Relaxed structures from a DFT study of the reaction TaBr5* → TaBr4* + Br* on Si-terminated TaSi2(10-12) precovered with 6.5 CH3 per nm²

They can include metastable forms and reference structures, such as a clean host or a free molecule. Learned potentials proposed many of the starting structures, and made any amorphous part.

A slab (C10H30Si60Ta27), relaxed in rev-vdW-DF2 with the first 45 atoms held:
127
Lattice="14.3049 0 0 -4.6427 10.6756 0 0 0 25" pbc="T T F"
Si 10.787 1.638 6
Si 6.519 2.264 6.038
Si -0.298 5.197 6
Si 9.74 5.822 6.038
Si 2.923 8.755 6
Si -1.344 9.381 6.038
Si 13.721 0.529 6.488
Si 2.636 4.087 6.488
Si 5.857 7.646 6.488
Ta 8.317 0.564 6.88
Si 4.068 1.101 6.86
Ta 11.538 4.123 6.88
Si 7.289 4.66 6.86
Ta 0.454 7.681 6.88
Si 10.509 8.218 6.86
Ta 0.257 3.004 7.31
Ta 3.478 6.563 7.31
Ta 6.698 10.121 7.31
Ta 1.67 0.107 7.74
Ta 4.891 3.665 7.74
Ta 8.112 7.224 7.74
Si 9.069 3.049 7.759
Si -2.015 6.607 7.759
Si 1.205 10.166 7.759
Si 12.182 1.921 8.132
Si 1.098 5.48 8.132
Si 4.319 9.038 8.132
Si 6.761 2.045 8.581
Si 2.493 2.671 8.62
Si 9.981 5.604 8.581
Si 5.714 6.229 8.62
Si -1.103 9.162 8.581
Si 8.935 9.788 8.62
Si 9.695 0.936 9.069
Si -1.389 4.494 9.069
Si 1.831 8.053 9.069
Si 0.042 1.508 9.442
Si 3.263 5.067 9.442
Si 6.483 8.625 9.442
Ta 4.291 0.971 9.461
Ta 7.512 4.53 9.461
Ta 10.733 8.088 9.461
Ta 10.536 3.411 9.891
Ta -0.548 6.97 9.891
Ta 2.672 10.528 9.891
Ta 11.953 0.522 10.306
Si 5.03 3.439 10.297
Ta 0.867 4.055 10.311
Si 8.268 7.029 10.308
Ta 4.089 7.618 10.338
Si -2.792 10.571 10.313
Si 8.18 2.323 10.667
Si 11.362 5.877 10.664
Si 0.319 9.437 10.671
Si 2.764 2.475 11.173
Si 1.713 6.676 11.195
Si 4.908 10.229 11.164
Si 12.8 3.068 11.297
Si 5.905 6.023 11.303
Si 9.148 9.626 11.273
Si 5.667 1.336 11.667
Si 8.846 4.944 11.763
Si -2.211 8.502 11.781
Ta 0.387 1.434 12.01
Ta 3.491 4.914 12.007
Ta 6.734 8.588 11.955
Si -0.841 5.512 12.08
Si 10.345 1.962 12.154
Si 2.482 8.992 12.215
Ta 6.524 3.757 12.331
Ta 9.771 7.359 12.342
Ta 3.344 0.243 12.391
Ta 7.911 0.875 12.767
Ta 11.087 4.477 12.792
Ta 0.051 8.032 12.781
Si 4.473 7.752 12.941
Si 11.975 0.354 12.99
Si 1.203 5.516 13.232
Si -3.661 9.888 13.195
Si 4.255 2.654 13.254
Si 7.445 6.412 13.291
Si 1.833 3.056 13.62
Si 8.762 3.172 13.566
Si 1.036 10.418 13.622
Si -2.25 6.764 13.659
Si 5.153 9.979 13.821
H 3.521 5.544 14.128
H 11.702 3.024 14.186
Si 13.54 1.574 14.338
H -1.059 4.072 14.312
C 4.237 6.395 14.282
H 9.544 7.782 14.412
H 5.189 5.941 14.559
C 9.817 8.874 14.6
C 12.664 3.232 14.725
C 1.018 6.6 14.841
H 0.582 7.653 14.823
H 8.849 9.331 14.846
H 10.397 4.759 14.946
C 9.612 3.961 15.095
C 7.312 6.336 15.228
H 3.827 6.897 15.173
H 1.979 6.758 15.341
C 1.89 3.257 15.547
H 0.355 6.056 15.525
H 10.452 8.818 15.492
H 6.909 5.394 15.629
C -2.187 6.924 15.589
H 6.673 7.162 15.568
H 10.067 3.163 15.696
H 8.845 4.469 15.688
H 8.31 6.498 15.661
C 5.449 9.726 15.705
H 12.42 3.435 15.779
H 2.69 3.964 15.816
H -1.759 7.872 15.947
H 6.408 9.236 15.931
H 2.124 2.288 16.011
H 0.942 3.628 15.969
H -1.578 6.1 15.987
H 11.108 6.805 16.01
H 0.565 0.34 16.141
C -0.384 0.888 16.082
H 4.632 9.134 16.147
H 10.08 0.04 16.19
H 13.116 0.231 16.443
H -0.322 1.743 16.771
